Calculated properties

[LAK ΔSCF on r2SCAN geometries] gallium zinc oxide (amorphous, 1 Ga per 5 Zn), O atom (of a hydroxyl; neighbours Zn at 1.98 Å (which has 4 O), Zn at 1.98 Å (4 O), Zn at 2.15 Å (5 O); H at 0.972 Å; 0.97 Å from the defect) at interstitial H (charge -1; as a hydroxyl; nearest metals Zn at 2.4 Å, Zn at 2.5 Å, Zn at 2.5 Å, Zn at 2.8 Å and Zn at 3.1 Å) (remark: a learned potential made the glass; it may ionize in a larger cell; metals trap two of the electrons, and in HSE06 such forms are almost never as stable as charge +1; without the cell's charged background, about 0.2 eV higher per unit of positive charge): core-level O 1s binding-energy shift (relative to its element's mean in the defect-free film) = 1.22 eV
[r2SCAN ΔSCF on r2SCAN+rVV10 geometries] β-Si3N4(0001) with 6.0 OH and 6.0 NH per nm², Cl atom (bonded to B; one of 2 alike) of intact adsorbed BCl3, coverage 0.67 per nm² (remark: not checked against measurements; the surface is metastable, as it has a lower form; a bond of the surface opens): core-level Cl 2p3/2 binding-energy shift (relative to Cl bonded to B in gaseous BCl3) = -2.73 eV, initial-state part of the Cl 2p3/2 shift (relative to Cl bonded to B in gaseous BCl3) = -1.63 eV, final-state (screening) part of the Cl 2p3/2 shift (relative to Cl bonded to B in gaseous BCl3) = -1.10 eV
[r2SCAN+rVV10] otherwise H-covered 2×1 surface of diamond(001), reaction H2O(g) → OH* + H* (dissociative adsorption) at the two atoms of one dimer (bare C and bare C), 1.01 nm² supercell: O-C distance at the transition state (a bond that the reaction forms) = 1.83 Å, H-C distance at the transition state (a bond that the reaction forms) = 1.77 Å, O-H distance at the transition state (a bond that the reaction breaks) = 1.07 Å, lower bound on the transition state's imaginary frequency = 661 cm-1
[r2SCAN ΔSCF] amorphous InGaZnO4, In atom (with a share of the trapped electrons; neighbours O at 2.09, 2.15, 2.19 and 2.45 Å; nearest metal Zn at 2.65 Å; 1.82 Å from the defect) at an O vacancy holding one H (charge -1; as H on metal; the missing O was bonded to 2 In, 1 Ga and 1 Zn; nearest metals In at 1.8 Å, Zn at 1.9 Å, Ga at 2.3 Å, In at 2.6 Å and Zn at 3.0 Å) (remark: not checked against measurements; a learned potential made the glass; it may ionize in a larger cell; metals trap two of the electrons, and in HSE06 such forms are almost never as stable as charge +1; without the cell's charged background, about 0.2 eV higher per unit of positive charge): core-level In 3d binding-energy shift (relative to its element's mean in the defect-free film) = -1.19 eV
[HSE06+D3(BJ)] interstitial O atom close to the interface of amorphous HfO2 with single-layer WSe2, 0.1 Å into the monolayer WSe2 from interface 1, bonded to 1 Hf + 1 Se at charge 0, bonded to 3 Hf at charge -2 (remark: one site in one model; includes a wider rearrangement of the stack; the defect moves or rebonds away from this site; not converged with the cell's size; its depth differs with its charge; this method missed its lab check): effective correlation energy U (charge -1) = -1.98 eV
[LDA] polar orthorhombic HfO2 (space group 29) with cation-site Sc at 6.25% and compensating O vacancies on 1.56% of the O sublattice, film orientation (111), biaxial strain +3%, one Hf30Sc2O63 SQS, switching path: uniform, polar ↔ spacer layer swap (remark: not checked against measurements): energy of the reversed state relative to the start, with the dopants left in place = 2.0 meV per formula unit, spontaneous polarization (half the charge switched along c) = 43.3 μC/cm²
[DD-PBE0 on r2SCAN geometries] W_i in amorphous In2O3, in charge state +6, E_F = (E_VBM + E_CBM)/2, averaged over the most favourable site per cell (remark: not checked against measurements; a learned potential made the glass): solution energy (against a free W atom) = -16.87 eV
[optB88-vdW//rev-vdW-DF2] cyclo[CH2CH2CH2CH2CH] adsorbed on an Al/Cu-terminated η2-CuAl(001) slab (axes b < c < a) (remark: the same calculation in rev-vdW-DF2 missed its lab check): formation energy (against CH4(g) and H2(g)) = 3.05 eV
[LDA] monoclinic P21/c ZrO2 co-doped with Ca (3.12%) and W (3.12%) on the cation sublattice, fully relaxed Zr30CaWO64 supercell, one special quasi-random structure (remark: not checked against measurements): shortest edge of the pseudocubic cell = 5.086 Å, middle edge of the pseudocubic cell = 5.183 Å, longest edge of the pseudocubic cell = 5.231 Å
[r²SCAN] diffusion of the pair of substitutional Al and a vacancy on Ta sites along the Σ13 (31-40) twin boundary in WC-type TaN (remark: not checked against measurements): migration barrier (along [0001]) = 2.90 eV, migration barrier (along [5-720]) = 4.81 eV
[r2SCAN ΔSCF on r2SCAN+rVV10 geometries] clean (-111) face of ZrO2 in the monoclinic phase, Co atom (bonded to 7 C, and to Zr of the surface) of intact adsorbed CoCp(CO)2, areal coverage of 0.75 per square nanometer (remark: its lab check passed, but had no case like this; its calibration, in a metal, may not carry over; less sure, as electrons probably drifted into a level that the hole pulls down; less sure for a transition metal in a compound): core-level Co 2p3/2 binding energy (from the vacuum level of the adsorbate-free surface, calibrated to one measured line) = 785.13 eV
[r²SCAN] additional Ni atom dissolved in a-SiC:H (42% H), q = -1, ensemble mean over amorphous models, lowest-energy site in each (remark: this method missed its lab check; the glass is a bond-switching model): distance from Ni to its nearest atom = 1.78 Å
[rev-vdW-DF2] atomic Rh adsorbed on Al/Rh-terminated RhAl(110) precovered with 3.0 I per nm², supercell area of 1.01 nm²: shortest bond from adsorbate Rh to surface Al = 2.37 Å, shortest bond from adsorbate Rh to surface Rh = 2.88 Å
[G0W0@ωB97X-D3(BJ)//ωB97X-D3(BJ)] gaseous SbFBr2, name: dibromofluoroantimony (remark: not checked against measurements): binding energy of occupied level 8 (counted from the highest, with levels of like energy grouped) = 15.2 eV, binding energy of occupied level 9 (counted from the highest, with levels of like energy grouped) = 18.8 eV, binding energy of occupied level 10 (counted from the highest, with levels of like energy grouped) = 24.3 eV, binding energy of occupied level 11 (counted from the highest, with levels of like energy grouped) = 24.9 eV, binding energy of occupied level 12 (counted from the highest, with levels of like energy grouped) = 36.0 eV
[r²SCAN] wurtzite GaN, V_{Ga}-In_{Ga}, spin state with total moment 1 μB for defect charge -2 and 0 μB for defect charge -3 (remark: such barriers missed their lab check, and real ones can be far lower): classical capture barrier from the configuration-coordinate curves (electron capture at charge -2) = 0.01 eV, Marcus capture barrier (electron capture at charge -2) = 0.02 eV, Marcus capture barrier (hole capture at charge -3) = 1.23 eV
[r²SCAN] amorphous 1:3:6 indium-gallium-zinc oxide, Zn atom (bonded to 4 O; to 5 O without the defect; 2.35 Å from the defect) at an O vacancy holding one H (charge +1; as H on metal; the missing O was bonded to 2 Ga and 2 Zn; nearest metals Zn at 1.8 Å, Ga at 1.9 Å, Ga at 2.4 Å, Zn at 2.4 Å and Ga at 3.5 Å) (remark: such values missed their lab check; a learned potential made the glass): quadrupole coupling C_Q of ⁶⁷Zn = -21.8 MHz, field-gradient asymmetry η = 0.77
[RPBE//rev-vdW-DF2] Ru(dmpd)2 adsorbed on Ru(10-11), dmpd: 2,4-dimethylpentadienyl (remark: the same calculation in rev-vdW-DF2 missed its lab check): adsorption energy (negative if bound) = 0.68 eV
[r2SCAN+rVV10] amorphous SiO2 with 1.4 free OH per nm², etch step (*O)2Si(OH)2 + H2O(g) → (*O)Si(OH)3 + *OH (H2O breaking the Si-O back bond, with a neighbouring group of the surface as the proton's relay; once the site has reacted with 1 H2O), at the Si that starts bonded to O at 1.61, O at 1.62, O at 1.63 and O at 1.63 Å, whose 1.63 Å bond breaks, 1.45 nm² cell (remark: one patch of a glass that a learned potential made; one site of one small amorphous model; the surface is metastable, as it has a lower form): highest occupied level of the slab (before the step, relative to vacuum) = -7.64 eV, lowest unoccupied level of the slab (before the step, relative to vacuum) = -1.88 eV, change in the cell's outward dipole (with the products adsorbed, from the surface before the step) = -0.13 e Å
[DD-PBE0 on HSE06 geometries] magnesium oxide MgO [Fm-3m], V_{O}-Ga_{Mg}, charge 0, spin 1/2, about C4v symmetry, nucleus: Mg with 6 O at 2.03 to 2.12 Å, 4.25 Å from the atom with the most spin, mean of 4 alike (remark: the isotropic part lacks core polarization): isotropic ²⁵Mg hyperfine coupling a = -2.58 MHz, axial ²⁵Mg hyperfine coupling b (A∥ = a + 2b) = -0.20 MHz
[ωB97M-V with measured sublimation enthalpies and rev-vdW-DF2's formation energy of the solid] reaction 5 MoOCl4(g) + 13/3 Si3H8(g) → Mo5Si3(s) + 5 SiCl4(g) + 5 SiO(g) + 52/3 H2(g) (remark: this method missed its lab check): reaction enthalpy at 298 K = -20.94 eV
[r2SCAN+rVV10] pristine (110) facet of InP, reaction Ga(CH3)3(g) → Ga(CH3)2* + CH3* (dissociative adsorption; Ga(CH3)2 goes to the P atom and CH3 to the In atom) at two top atoms that face each other across a trough (bare In and bare P), cell area 1.47 nm²: Ga-P distance at the transition state (a bond that the reaction forms) = 2.45 Å, C-In distance at the transition state (a bond that the reaction forms) = 2.36 Å, Ga-C distance at the transition state (a bond that the reaction breaks) = 2.24 Å, lower bound on the transition state's imaginary frequency = 200 cm-1
[RPBE ΔSCF on r2SCAN+rVV10 geometries] bare C54-TiSi2(001), Cl atom (bonded to Ti of the surface; one of 2 alike) of reacted SiCl2 (split into Si (on Si and Ti) and 2 × Cl (on Ti)), coverage 0.64 per nm² (remark: not checked against measurements; the thin slab distorts; the surface is metastable, as it has a lower form; other products may be lower): core-level Cl 2p3/2 binding-energy shift (relative to Cl bonded to Si in gaseous SiCl2, after adding the adsorbate-free surface's work function) = -4.40 eV
[HSE06] monoclinic HfO2 [P21/c], Nb on Hf's site next to Si on Hf's site, net spin 2 μB at charge -1 and 1 μB at charge -2, in a metastable form at charge -2: mass-weighted displacement ΔQ between the charge states (-1/-2) = 2.45 amu^½ Å, largest displacement of an atom between the charge states (-1/-2) = 0.13 Å
[HSE06] an O vacancy with added S near the interface of amorphous HfO2 on amorphous InGaZnO4, 5.7 Å into the amorphous HfO2 from interface 1 (remark: one site in one model; a metastable level; the defect moves or rebonds away from this site; includes a wider rearrangement of the stack; this method missed its lab check): transition level above valence band of amorphous InGaZnO4 (+1/0) = 2.39 eV
[r2SCAN+rVV10] Al2AsSb [P-4m2], W_{i} defect, ordered phase of the alloy: distance from the W atom to its nearest neighbour, Al (charge +2) = 2.70 Å, distance from the W atom to its nearest neighbour, Al (charge +1) = 2.65 Å, distance from the W atom to its nearest neighbour, Al (charge 0) = 2.64 Å
[r2SCAN on r2SCAN+rVV10 geometries] O-covered W(110) (0.50 ML, threefold sites, 2×1), F atom (in F5Mo; bonded to Mo; F-Mo 1.82 Å) of reacted MoF6 (split into F5Mo (on O and W) and F (on W)), areal coverage of 0.88 per square nanometer (remark: other products may be lower): Bader charge of F (ground state) = -0.55 e, Bader charge of F (with the core hole, counting its charge) = 0.03 e, adsorbate's gain of Bader electrons with the core hole (which overstates the charge transfer) = 0.82
[r2SCAN+rVV10] ZnF2(110) with a single ZnF2 unit added, ligand transfer F* + Al(CH3)3 → CH3* + AlF(CH3)2, which hands CH3 to the added Zn atom (originally bonded to 5 F), 1.65 nm² supercell (remark: not checked against measurements): adsorption energy before reaction (negative if bound) = -2.16 eV
[LAK on r2SCAN geometries] indium zinc oxide (amorphous, 1 In per 5 Zn), O atom (bonded to 4 Zn; 2.52 Å from the defect) at an O vacancy holding two H (charge +2; as one H on metal and a hydroxyl; the missing O was bonded to 4 Zn; nearest metals Zn at 1.7 Å, Zn at 2.0 Å, Zn at 2.2 Å, Zn at 2.6 Å and In at 3.1 Å) (remark: such values missed their lab check; a learned potential made the glass; includes a lasting rearrangement of the glass; the sign means little, as η is near 1): quadrupole coupling C_Q of ¹⁷O = 1.22 MHz
[DD-r2SCAN] zinc-blende CdTe [F-43m], As_{Te} defect, spin state with total moment 1 μB for defect charge 0 and 0 μB for defect charge -1 (remark: one charge is never the lowest (negative U); such values missed their lab check): effective phonon energy (charge 0, along the 0/-1 configuration coordinate) = 6 meV, relaxation energy (charge -1, from the geometry of charge 0) = 0.21 eV, Huang Rhys factor (charge -1, from the geometry of charge 0) = 18, effective phonon energy (charge -1, along the 0/-1 configuration coordinate) = 11 meV, emission width at 0 K (electron capture at charge 0) = 0.14 eV
[optB88-vdW//rev-vdW-DF2] H2O* + O* → 2 OH* on the Si/Ti-terminated Ti5Si3(0001) surface (remark: not checked against measurements; the program warned about an electronic state; an adsorbed atom has sunk below the surface): reaction energy (each species adsorbed separately) = -0.30 eV
[r2SCAN+rVV10] otherwise H-covered Si(001)-2×1, band of the bend of GeH bonded to three Si (2 modes per cell) at the reacting site after the step H2O(g) → OH* + H* (at the two atoms of one dimer (bare Si and bare Ge)), 2.4 nm² cell (remark: not checked against measurements; the product may have lower forms): infrared intensity (per cell, field normal to the surface) = 0.7 km/mol
[r2SCAN+rVV10 on rescaled rev-vdW-DF2 geometries] Nb in place of one Mo atom in the top plane of the Mo(100) surface (remark: the same calculation in rev-vdW-DF2 missed its lab check on pure metals; a whole plane shifted sideways, so it may depend on the slab's size): substitution energy (Nb taken from solid Nb, Mo returned to solid Mo) = -0.56 eV, segregation energy (from the like site 4.6 Å deep, negative if this site is favored) = -0.34 eV